Calculated properties

RaEuCuFeO5 in P4mm by r2SCAN+U -> Eu-projected spin moment magnitude from a calculation with spin-orbit coupling 5.99 μ_B, Cu-projected spin moment magnitude from a calculation with spin-orbit coupling 0.50 μ_B, Fe-projected spin moment magnitude from a calculation with spin-orbit coupling 3.70 μ_B
LiBaPuTe3 in Cmcm by r2SCAN+rVV10 -> Pu-projected spin moment magnitude from a calculation with spin-orbit coupling 4.77 μ_B
FePt6Ga in P4/mmm by r2SCAN -> Fe-projected spin moment magnitude from a calculation with spin-orbit coupling 3.62 μ_B
RbFe2AuCl8 in P-1 by r2SCAN+U+rVV10 -> Fe-projected spin moment magnitude from a calculation with spin-orbit coupling 3.87 μ_B, Cl-projected spin moment magnitude from a calculation with spin-orbit coupling 0.14 μ_B
IrPd2O6 in Pnnm, #58 by r2SCAN -> Ir-projected spin moment magnitude from a calculation with spin-orbit coupling 0.41 μ_B, total spin magnetic moment with spin-orbit coupling 0.93 μB per formula unit
iron(III) tantalate in Pbcn, #60 by r2SCAN+U -> Fe-projected spin moment magnitude from a calculation with spin-orbit coupling 4.02 μ_B
IrCrSrP2 in I-4m2, #119 by r2SCAN -> Cr-projected spin moment magnitude from a calculation with spin-orbit coupling 2.43 μ_B
Hf3NpBa4O12 in Im-3m, #229 by r2SCAN -> Np-projected spin moment magnitude from a calculation with spin-orbit coupling 2.40 μ_B
Pt2Pd3 in I4/mmm, #139 by r2SCAN -> Pd-projected spin moment magnitude from a calculation with spin-orbit coupling 0.26 μ_B, Pt-projected spin moment magnitude from a calculation with spin-orbit coupling 0.25 μ_B, total spin magnetic moment with spin-orbit coupling 1.23 μB per formula unit
Pt2Eu3 in R-3, #148 by r2SCAN -> Eu-projected spin moment magnitude from a calculation with spin-orbit coupling 6.74 μ_B, total spin magnetic moment with spin-orbit coupling 21.15 μB per formula unit
RuAlAcO6 in P-31c, #163 by r2SCAN -> Ru-projected spin moment magnitude from a calculation with spin-orbit coupling 1.00 μ_B
RaSrCu3AmO7 in Pmm2 by r2SCAN+U -> Am-projected spin moment magnitude from a calculation with spin-orbit coupling 4.88 μ_B, total spin magnetic moment with spin-orbit coupling 0.24 μB per formula unit
HgTi in P4/mmm, #123 by r2SCAN -> Ti-projected spin moment magnitude from a calculation with spin-orbit coupling 0.99 μ_B
PaCe3Na4Te8 in R-3m, #166 by r2SCAN+rVV10 -> Ce-projected spin moment magnitude from a calculation with spin-orbit coupling 1.10 μ_B, Pa-projected spin moment magnitude from a calculation with spin-orbit coupling 1.31 μ_B, total spin magnetic moment with spin-orbit coupling 4.88 μB per formula unit
Ta4Cr2PdSe12 in C2/m, #12 by r2SCAN+rVV10 -> Cr-projected spin moment magnitude from a calculation with spin-orbit coupling 2.71 μ_B, total spin magnetic moment with spin-orbit coupling 6.20 μB per formula unit
U3PaRb2O12 in R-3m, #166 by r2SCAN -> U-projected spin moment magnitude from a calculation with spin-orbit coupling 0.24 μ_B, total spin magnetic moment with spin-orbit coupling 0.84 μB per formula unit
PtMnCaGe2 in I-4m2, #119 by r2SCAN -> Mn-projected spin moment magnitude from a calculation with spin-orbit coupling 3.68 μ_B
Mo3U2Ge4 in P21/c, #14 by r2SCAN -> U-projected spin moment magnitude from a calculation with spin-orbit coupling 1.94 μ_B, total spin magnetic moment with spin-orbit coupling 4.01 μB per formula unit
CoTl2F6 in C2/m, #12 by r2SCAN+U -> Co-projected spin moment magnitude from a calculation with spin-orbit coupling 3.06 μ_B, F-projected spin moment magnitude from a calculation with spin-orbit coupling 0.11 μ_B
CmH2Cl in P-3m1, #164 by r2SCAN+rVV10 -> magnitude of the Cm spin magnetic moment with spin-orbit coupling 6.03 μ_B
Hf2VB6 in P6/mmm by r2SCAN -> V-projected spin moment magnitude from a calculation with spin-orbit coupling 0.89 μ_B
OsNaBr6 in C2/c, #15 by r2SCAN+rVV10 -> Os-projected spin moment magnitude from a calculation with spin-orbit coupling 1.52 μ_B
NpLi4O5 in I4/m, #87 by r2SCAN -> Np-projected spin moment magnitude from a calculation with spin-orbit coupling 0.89 μ_B
ReAg2Cl7 in C2/c, #15 by r2SCAN+rVV10 -> Re-projected spin moment magnitude from a calculation with spin-orbit coupling 1.36 μ_B, total spin magnetic moment with spin-orbit coupling 1.95 μB per formula unit
Pt4Fe in C2, #5 by r2SCAN -> Fe-projected spin moment magnitude from a calculation with spin-orbit coupling 3.49 μ_B, Pt-projected spin moment magnitude from a calculation with spin-orbit coupling 0.34 μ_B, total spin magnetic moment with spin-orbit coupling 4.70 μB per formula unit
MoZnTlF6 in Imma, #74 by r2SCAN+U -> Mo-projected spin moment magnitude from a calculation with spin-orbit coupling 1.74 μ_B
MgCoCm2O6 in P21/c, #14 by r2SCAN+U -> Co-projected spin moment magnitude from a calculation with spin-orbit coupling 1.01 μ_B, magnitude of the Cm spin magnetic moment with spin-orbit coupling 6.20 μ_B
AuNiF in Pmn21, #31 by r2SCAN -> Ni-projected spin moment magnitude from a calculation with spin-orbit coupling 1.38 μ_B
FeNiPt2 in Pmmm by r2SCAN -> Fe-projected spin moment magnitude from a calculation with spin-orbit coupling 3.37 μ_B, Ni-projected spin moment magnitude from a calculation with spin-orbit coupling 0.91 μ_B, Pt-projected spin moment magnitude from a calculation with spin-orbit coupling 0.39 μ_B, total spin magnetic moment with spin-orbit coupling 4.86 μB per formula unit
Pt3NiV2 in Cmmm, #65 by r2SCAN -> V-projected spin moment magnitude from a calculation with spin-orbit coupling 1.56 μ_B, Ni-projected spin moment magnitude from a calculation with spin-orbit coupling 0.40 μ_B
CuCeBaTe3 in Cmcm, #63 by r2SCAN+rVV10 -> Ce-projected spin moment magnitude from a calculation with spin-orbit coupling 1.03 μ_B
In2ZnPt2PdTi3 in Amm2, #38 by r2SCAN -> Ti-projected spin moment magnitude from a calculation with spin-orbit coupling 0.53 μ_B